When Ba$_{3}$Pt$_{2}$ScO$_{9}$ (space group No. 164) is calculated with r2SCAN meta-GGA, the mean Bader basin volume (Ba) is 21.0 Å³, the mean Bader basin volume (Pt) is 11.7 Å³, the mean Bader basin volume (Sc) is 8.2 Å³ and the mean Bader basin volume (O) is 11.9 Å³.

When TlCoZrSe$_{3}$ (space group No. 11) is calculated with r2SCAN+rVV10, the mean Bader basin volume (Tl) is 30.0 Å³, the mean Bader basin volume (Co) is 13.4 Å³, the mean Bader basin volume (Zr) is 13.4 Å³ and the mean Bader basin volume (Se) is 29.7 Å³.

We ran r2SCAN meta-GGA on AgPbAsS$_{3}$ (space group No. 14) and found that its mean Bader basin volume (Ag) is 21.0 Å³, its mean Bader basin volume (Pb) is 24.9 Å³, its mean Bader basin volume (As) is 20.5 Å³ and its mean Bader basin volume (S) is 25.2 Å³.

We ran r2SCAN meta-GGA on Zr$_{3}$SnN$_{2}$ (space group No. 194) and found that its mean Bader basin volume (Zr) is 13.7 Å³, its mean Bader basin volume (Sn) is 26.5 Å³ and its mean Bader basin volume (N) is 12.5 Å³.

We ran r2SCAN meta-GGA on Ca$_{2}$Pd$_{4}$InSn$_{3}$ (space group No. 115) and found that its mean Bader basin volume (Ca) is 15.2 Å³, its mean Bader basin volume (Pd) is 24.3 Å³, its mean Bader basin volume (In) is 21.8 Å³ and its mean Bader basin volume (Sn) is 24.2 Å³.

We ran r2SCAN+rVV10 on Cs$_{2}$CaCd$_{2}$Se$_{4}$ (space group No. 12) and found that its mean Bader basin volume (Cs) is 38.0 Å³, its mean Bader basin volume (Ca) is 14.3 Å³, its mean Bader basin volume (Cd) is 20.6 Å³ and its mean Bader basin volume (Se) is 37.8 Å³.

When Ca2Pd9As3 (space group C2/c) is calculated with r2SCAN meta-GGA, the mean Bader basin volume (Ca) is 12.7 Å³, the mean Bader basin volume (Pd) is 17.9 Å³ and the mean Bader basin volume (As) is 16.3 Å³.

When C$_{7}$H$_{5}$Cl$_{2}$NS (space group No. 14) is calculated with r2SCAN+rVV10, the mean Bader basin volume (C) is 9.8 Å³, the mean Bader basin volume (H) is 5.5 Å³, the mean Bader basin volume (N) is 13.3 Å³, the mean Bader basin volume (S) is 31.6 Å³ and the mean Bader basin volume (Cl) is 28.1 Å³.

When SrCaCoO4 (space group P-1) is calculated with r2SCAN+U, the mean Bader basin volume (Sr) is 17.3 Å³, the mean Bader basin volume (Ca) is 11.9 Å³, the mean Bader basin volume (Co) is 8.6 Å³ and the mean Bader basin volume (O) is 16.3 Å³.

We ran r2SCAN meta-GGA on Mg$_{3}$Al$_{2}$ (space group No. 213) and found that its mean Bader basin volume (Mg) is 8.9 Å³ and its mean Bader basin volume (Al) is 36.0 Å³.

We ran r2SCAN meta-GGA on Co$_{2}$Ni$_{5}$Ir$_{2}$ (space group No. 2) and found that its mean Bader basin volume (Co) is 10.0 Å³, its mean Bader basin volume (Ni) is 10.6 Å³ and its mean Bader basin volume (Ir) is 15.7 Å³.

When La2Au4Zn3Sn (space group P-4m2) is calculated with r2SCAN meta-GGA, the mean Bader basin volume (La) is 22.9 Å³, the mean Bader basin volume (Au) is 25.8 Å³, the mean Bader basin volume (Zn) is 14.8 Å³ and the mean Bader basin volume (Sn) is 21.9 Å³.

We ran r2SCAN meta-GGA on Sr$_{2}$CoC$_{4}$ (space group No. 2) and found that its mean Bader basin volume (Sr) is 18.3 Å³, its mean Bader basin volume (Co) is 13.3 Å³ and its mean Bader basin volume (C) is 15.8 Å³.

When Pd$_{2}$PTe$_{2}$ (space group No. 194) is calculated with r2SCAN+rVV10, the mean Bader basin volume (P) is 18.0 Å³, the mean Bader basin volume (Pd) is 16.7 Å³ and the mean Bader basin volume (Te) is 26.2 Å³.

When Ca$_{2}$MgSb$_{2}$ (space group No. 36) is calculated with r2SCAN+rVV10, the mean Bader basin volume (Ca) is 15.7 Å³, the mean Bader basin volume (Mg) is 7.5 Å³ and the mean Bader basin volume (Sb) is 54.6 Å³.

When Ti2Au6Al (space group P42/mnm) is calculated with r2SCAN meta-GGA, the mean Bader basin volume (Ti) is 9.9 Å³, the mean Bader basin volume (Au) is 20.9 Å³ and the mean Bader basin volume (Al) is 5.8 Å³.